- Sr5Ga2(100) surface in C2/c, No. 15, d_slab = 9.0 Å: HSE06 work function 2.4 eV
- Ba3Al2Ge2(100) surface in Immm, No. 71, d_slab = 8.6 Å: r²SCAN mean distance to the nearest neighbour 2.909 Å, distance between the film's outermost nuclei 7.368 Å, shortest distance between two atoms 2.446 Å
- Pu2Rh2In in P4/mbm, No. 127: MACE-MPA-0 (machine-learned potential) volume 21 Å³/atom
- FeCu4S4 in I-42m, No. 121, Sn_Fe defect, on 1 of 4 sublattice sites: MS1 density of states within about 0.4 eV of the Fermi level 0.331 states/eV per atom, spin polarisation near the Fermi level 51.41 %, net spin moment of the cell 12 μB, largest spin moment on one atom 3.251 μB
- La3In2(010) surface in Immm, No. 71, d_slab = 3.7 Å: MACE-MPA-0 (machine-learned potential) surface energy 0.9 J/m2
- V2AuS4 in Imm2, neutral Au-on-S antisite (3-fold site), 35-atom cell, from the pure elements: PBEsol defect formation energy 2.2 eV
- Co2CuAl2 in I4/mmm, No. 139, neutral Co_Al defect, 25 atoms per supercell, pure elements as reference: PET-OMat-S (machine-learned potential) defect formation energy 0.9 eV
- BaMgF4 (barium magnesium fluoride) in Cmc2_1, No. 36, Zn_Mg defect, on 1 of 4 sublattice sites: r²SCAN substitution energy 3.7 eV
- Rb2SrCaAs2 in P-4m2: DD-r2SCANH computed widest gap near the Fermi level 2.348 eV, computed gap between filled and empty levels 2.348 eV
- high-pressure uranium trioxide(100) surface, d_slab = 10.4 Å: N12 (remark: doubtful: it includes the strain energy of another functional's geometry) surface energy 0.5 J/m2
- InCrO3(001) surface in Pnma, No. 62, d_slab = 7.7 Å: HISS (remark: not the ground state) net moment 0.6 μB/atom
- RbAu2AsS4(010) surface in I222, No. 23, d_slab = 11.8 Å: HISS ionization energy 6.6 eV
- Bi5SbS2Te7 in Cm, No. 8, isolated sheet, 1-layer: vdW-DF2 ionization energy 5.7 eV
- Sc2Bi2Se4TeS in C2/m, No. 12: r2SCAN+rVV10 volume 27 Å³/atom
- HfPd5Al in P4/mmm, No. 123, neutral Al_Pd defect (11-fold site), 56-atom host supercell: r²SCAN density of states within about 0.4 eV of the Fermi level 0.142 states/eV per atom
- BaMgAg in P4/nmm, No. 129: HSE06 (remark: doubtful: it includes the strain energy of another functional's geometry) energy of formation -0.2 eV/atom
- NiCu3Al in R3m, No. 160: r²SCAN (remark: doubtful) spin polarisation near the Fermi level -18.88 %
- Mn3Co2(100) surface in C2/m, No. 12, d_slab = 8.2 Å: r²SCAN (remark: doubtful) work function 4.7 eV
- AgAlSnSe4 in Imma, No. 74, neutral Al_Ag defect, 28 atoms per supercell, pure elements as reference: HSE06 (remark: doubtful: it includes the strain energy of another functional's geometry) defect formation energy -0.6 eV
- MgZrPd in P31m, Ta substituting for Zr, 1 in 9: HISS density of states within about 0.4 eV of the Fermi level 0.636 states/eV per atom
- Ga3Bi in P63/mmc, (0001) surface, 11.5 Å film: r²SCAN (remark: doubtful) density of states within about 0.2 eV of the Fermi level 0.496 states/eV per atom
- Y3Sc2Sb3 in P6_3/mcm, No. 193: LDA (remark: doubtful: it includes the strain energy of another functional's geometry) energy of formation -1.0 eV/atom
- Hf3ZrO8 in Amm2: evGW0@r2SCAN computed widest gap near the Fermi level 6.418 eV, computed gap between filled and empty levels 6.418 eV
- Ti5Ni6Al in Immm: r²SCAN density of states within about 0.4 eV of the Fermi level 1.014 states/eV per atom